DD-PBE0 on HSE06 geometries predicts that Cl on O's site next to a vacancy of O in monoclinic ZrO2 in P21/c (charge -2, spin 1/2, on the O site with 4 Zr at a mean 2.21 Å and the O site with 3 Zr at a mean 2.09 Å, about C1 symmetry, nucleus: Zr with 6 O at 2.08 to 2.28 Å, 3.28 Å from the atom with the most spin) (remark: hardly checked against measurements for such a metal; much of the isotropic part may be the PAW potential's error; the isotropic part is numerically unsure by about 3 MHz; the orbital term is left out, and may be large; the isotropic part lacks core polarization) has an isotropic hyperfine parameter a for zirconium-91 of -1.32 MHz.